Calculated properties

## GaAl2P2As (space group Imm2)
DFT-r2SCAN results
atomic volume: 21.2 Å^3/atom

## LaAlGa2O6 (space group R-3)
DFT-r2SCAN results
atomic volume: 12.4 Å^3/atom

## ordered LuSe0.8S0.2 (space group I4/mmm), -2% (001) biaxial strain
PET-MAD-S 1.6 (machine-learned potential) results
atomic volume: 20.9 Å^3/atom

## GeSe2 (space group I-42d)
MACE-MPA-0 (machine-learned potential) results
atomic volume: 28.8 Å^3/atom